At the Boltzmann equation in the hybrid HSE06, with Ti's mass set to 118.7 level, tetragonal TiSn2O6 in No. 136 (temperature: 300, mass of: Ti, mass: 118.7) shows a coherence fraction κC/κL at room temperature (HSE06 phonon BTE, one element's mass changed) of 3.22 %, a proportion of heat-carrying phonon scattering due to 4-phonon interactions at room temperature (Peierls-Boltzmann equation, HSE06 hybrid functional, one element assigned a different mass) of 4.8 %, a 50% heat accumulation mean free path Λ50 at room temperature from the Boltzmann transport equation (HSE06, mass substitution on one element) of 49.2 nm, an a-axis lattice thermal conductivity at room temperature (BTE, HSE06, atomic mass of one element modified) of 18.25 W/mK, a b-axis lattice thermal conductivity κ_lat at room temperature with mass substitution on one element (HSE06, phonon BTE) of 18.25 W/mK and a κ_lat,c (300 K, BTE, HSE06, mass substitution on one element) of 22.74 W/mK.
At the r2SCAN+rVV10 level, monoclinic BaBi2O4 in No. 12 shows a D_calc of 7.80 g/cm³, a decomposition energy (negative if stable) of -11 meV atom⁻¹ and an energy of cohesion of 4.55 eV/atom.
At the r2SCAN level, the (0001) facet of rhombohedral InGeSe3 in No. 148 shows a valence band maximum below the vacuum level of 6.17 eV.
According to r2SCAN, rhombohedral Pd3Se8 in No. 148 has a mean interband contribution to Im ε between 800 and 2500 nm of 21.0, a mean absorption cross section per unit volume of a small sphere in water at wavelengths from 700 to 1350 nm of 9.1 μm² per μm³ and a mean absorption cross section per unit volume of a small sphere in water at wavelengths from 400 to 700 nm of 18.5 μm² per μm³.
At the r2SCAN level, tetragonal BaAg2GeS4 in No. 121 shows a calculated Kane parameter Ep for the transition across the lowest direct bandgap of 0.00 eV.
According to r2SCAN, Rb2SeCl6 in Fm-3m has a bulk modulus B0 of 15 GPa.
According to r2SCAN, CaMg4Cd2 in P42/mnm has a formation enthalpy of -0.15 eV/atom.
At the r2SCAN level, tetragonal Sc2ReSi2 in No. 127 shows a G of 106 GPa and an E of 257 GPa.
At the r2SCAN+rVV10 level, the (1 1 -1) facet of monoclinic TlSb3S5 in No. 14 shows a valence band maximum below the vacuum level of 5.39 eV.
According to r2SCAN, rhombohedral Mn3Ge2 in No. 166 has a bulk modulus B0 of 72 GPa.
According to an optimally tuned hybrid (PBE-based, with a spin-orbit correction), cubic Ca6HfO8 in No. 225 has an excess of the minimum direct energy gap over Eg as predicted by the optimally tuned hybrid of 0.00 eV.
According to r2SCAN, orthorhombic GdCuSi2 in No. 63 has a formation enthalpy of -0.62 eV/atom.
According to r2SCAN+rVV10, Ta8Ru in R-3 has a formation enthalpy of -0.14 eV/atom.
According to r2SCAN, hexagonal Hf2Cr3Si in No. 194 has a bulk modulus B0 of 130 GPa.
At the r2SCAN level, the (1 1 2) facet of tetragonal CdIn4I6 in No. 128 shows a surface energy γ of 0.11 J m⁻².
At the r2SCAN+U level, Mg2TiO4 in P4122 shows a D_calc of 3.54 g/cm³ and a decomposition energy (negative if stable) of 4 meV atom⁻¹. Experiment gives Mg2TiO4 (P4122) a density of 3.52 g/cm³ (tetragonal).
At the HSE06 level, cubic NbV2O7 in No. 205 shows a calculated lowest direct bandgap of 0.28 eV.
At the r2SCAN level, orthorhombic V2MoMnB4 in No. 25 shows a largest site-resolved magnetic moment of 2.50 μ_B, a saturation magnetization of 0.00 T, a magnitude of the spin polarization at the Fermi level of 0.00 % and an energetic preference for ferromagnetism over the lowest-lying alternative ordering of -19 meV per magnetic atom.
At the r2SCAN+rVV10 level, rhombohedral GdH2Cl in No. 166 shows a mean atomic volume of 14.8 Å³/atom.
According to r2SCAN, InGeTe in R-3m has a bulk modulus B0 of 21 GPa.
According to Meep, on r2SCAN, cubic Y4RuIn3 in No. 229 has a wire-grid extinction ratio (ER) at λ = 365 nm of 29.5 dB and a wire-grid polarizer transmittance at 365 nm of 67 %.
According to r2SCAN, the (20-3) surface of Dy3Sc2S7 in C2/m has a surface energy γ of 0.78 J m⁻².
According to r2SCAN, rock-salt NbC in Fm-3m has a D_calc of 7.74 g/cm³, a decomposition energy (negative if stable) of 8 meV atom⁻¹, an energy of cohesion of 7.65 eV/atom and an electronic density of states at the Fermi level N(EF) of 0.35 per eV per atom. Measurements on it find a density of 7.78 g/cm³ (theoretical density) and a cohesive energy of 8.145 eV per atom (NaCl-type).
At the HSE06 level, Y3IrO7 in Cmcm shows a calculated lowest direct bandgap of 1.73 eV.